Within DFT-r2SCAN, a Hf5NSi3(0001) slab in P63/mcm (a half layer of Hf2N termination above Hf3Si3) is found to have a tensile surface stress averaged over directions of 1.1 N/m.

Tl on Pb's site in galena (PbS) in Fm-3m (in the growth that favours it most) was studied in r2SCAN+rVV10 with HSE06 band edges, where its formation energy with Fermi level at valence band top (charge 0) equals 0.17 eV and its formation energy with Fermi level at valence band top (charge -1) equals 0.17 eV.

Within DFT-r2SCAN, the (001) surface of RuAsTe in P21/c (ending in Te over As) is found to have a surface energy of 1.1 J/m².

Within r2SCAN with HSE06 band edges, substitutional C on the O site in B3BiO6 in Pca21 (Wyckoff position 4a (0.21, 0.31, 0.54)) is found to have a transition level above valence band (+1/0) of 2.56 eV, a transition level below conduction band (+1/0) of 2.81 eV, a transition level above valence band (0/-2) of 3.15 eV and a transition level below conduction band (0/-2) of 2.22 eV.

Within r2SCAN with HSE06 band edges, substitutional Cl on the O site in AgO4PZn in P21/c (site multiplicity 4, Wyckoff letter e, coordinates 0.07 0.12 0.19) is found to have a zero phonon line (hole capture at charge -1) of 2.37 eV, a relaxation energy (hole capture at charge -1) of 0.83 eV, a mean phonon energy (hole capture at charge -1) of 55 meV, a classical barrier to nonradiative capture (hole capture at charge -1) of 0.71 eV, an emission peak if radiative (hole capture at charge -1) of 1.54 eV and an emission width at 300 K (hole capture at charge -1) of 0.57 eV.

Within r2SCAN with HSE06 band edges, an O self-interstitial in GeO4Sr2 in Fddd (defect formation energy minimized over growth conditions) is found to have a formation energy with Fermi level in mid gap of 2.17 eV.

Substitutional Y on the Cd site in As4CdIn4S in R3m (defect formation energy minimized over growth conditions) was studied in r2SCAN+rVV10 with HSE06 band edges, where its formation energy with Fermi level in mid gap equals 1.00 eV.

O vacancy hopping in Cu3O5Sr2 in Cmmm (ion charge: -2, path: the easiest that leads in all three directions) was studied in r2SCAN on a learned potential's paths, where its migration barrier in all three directions equals 1.56 eV.

Within DFT-HSE06, C on O's site next to Ca on Zr's site in monoclinic ZrO2 in P21/c (remark: C_O(+6) may not be converged) is found to have a binding energy (positive if they attract) (C_O(+6) + Ca_Zr(-2) → C_O–Ca_Zr(+4)) of 3.07 eV.

a GeN4SnZn2(120) slab in Pmn21 (ZnN termination above Sn, N and ZnN) was studied in DFT-r2SCAN, where its outer atoms move out from slab middle (N) equals 0.02 Å and its outer atoms move out from slab middle (Zn) equals -0.24 Å.

Within DFT-r2SCAN, Sn on a lattice site complexed with Sn on a lattice site in diamond-cubic Ge in Fd-3m is found to have a binding energy (positive if they attract) (Sn_Ge(0) + Sn_Ge(0) → Sn_Ge–Sn_Ge(0)) of -0.11 eV.

Antisite Al on the Cu sublattice in AlCuHg2Se4 in I-4 (defect formation energy minimized over growth conditions) was studied in r2SCAN+rVV10 with HSE06 band edges (remark: further charges may be stable), where its formation energy with Fermi level at valence band top (charge +2) equals -0.76 eV, its formation energy with Fermi level at valence band top (charge +1) equals 0.10 eV and its formation energy with Fermi level at valence band top (charge 0) equals 0.97 eV.